First-principles data

formula & symmetry & case & theory & remark & mean electron mass [electron masses] \\
\hline
rhombohedral Sn3S4Se2 & R3 & - & DFT-LDA & - & 0.40 \\
Pd3V2S8 & P-3m1 & - & r²SCAN+D3(BJ)-ATM & - & 0.85 \\
monoclinic Ag4Hg2SiGeS8 & Pm & - & r2SCAN meta-GGA & - & 0.16 \\
hexagonal RbZnP & P-6m2 & - & DFT (PBEsol) & - & 0.14 \\
Fr2NaAsBr6 & Fm-3m & - & GAM & - & 0.42 \\
YAgSTe & P21 & - & r²SCAN+rVV10 & - & 0.45 \\
monoclinic Al4SeS3Te2 & Cm & - & HSE06 hybrid DFT & doubtful & 0.50 \\
MgBeSe2 & I-42d & - & DFT-LDA & - & 0.24 \\
SnGeB4O6F4 & Cm & - & r²SCAN+rVV10 & doubtful & 1.41 \\
Ca2MgSbBi & Cmc21 & - & TASK & - & 0.34 \\
Sr2PdO4 & Pbam & - & r²SCAN+D3(BJ)-ATM & - & 1.63 \\
monoclinic cadmium metastannate (CdSnO3) & P21/m & - & HSEsol & - & 0.25 \\
cubic CaMnF6 & Fm-3m & - & MS-B86bl & doubtful & 5.80 \\
monoclinic Sr6SeTe5 & C2/m & - & HSE12s & doubtful & 0.35 \\
SrCaZr2O6 & Pmn21 & - & r2SCAN meta-GGA & - & 0.84 \\
rhombohedral CaMgP2Se6 & R3 & nanosheet, 2-layer-thick film & r²SCAN+D3(BJ) & - & 0.47 \\
KLi2VO4 & I-42m & - & optB88-vdW & - & 3.86 \\
monoclinic Zr2SnS2Se4 & Cm & - & r²SCAN+D3(BJ) & doubtful & 0.47 \\
rhombohedral BeZn3Te3S & R3m & - & r2SCAN meta-GGA & - & 0.26 \\
CoCl3 & C2/m & sheet, 3 layers & r²SCAN+rVV10 & doubtful & 4.02 \\
monoclinic Ba2CaAlGaP4 & Cm & - & DFT (PBEsol) & doubtful: the gap is so narrow that the bands may be inverted & 0.27 \\
tetragonal K4AgAuBr10 & P4mm & - & MS1 & doubtful & 0.31 \\
Rb2Pt4SeS5 & Cm & - & DFT (PBEsol) & - & 0.45 \\
orthorhombic strontium arsenide (Sr3As2) & Immm & - & r²SCAN+rVV10 & doubtful: the gap is so narrow that the bands may be inverted & 0.17 \\